{"compound": "Zr8Cu", "space_group": "I4/mmm", "system": "(001) surface, 4.2 Å film", "method": "HSE06 hybrid DFT", "density of electronic states g(E) within roughly 0.2 eV on either side of the Fermi level [states/eV per atom]": 0.790}
{"compound": "Co₃Ga₂Ge₂", "space_group": "Immm", "system": "(1 0 0) facet, film 3.9 angstroms in thickness", "method": "HSE06 hybrid DFT", "calculated VBM–CBM gap [eV]": 0.00}